Calculated properties

With r2SCAN meta-GGA, we obtain for Cl substituting for S (site 2 of 4) in BeZn<sub>3</sub>S<sub>4</sub> (P3m1) (1/16 substitution) (remark: doubtful: the cell, or its vacuum, may be too small for this result) a lattice constant a of 3.753 Å, a lattice constant c of 12.22 Å, a mean distance from the doped site to its 4 nearest neighbours of 2.763 Å and a change in volume per atom of 2.042 %.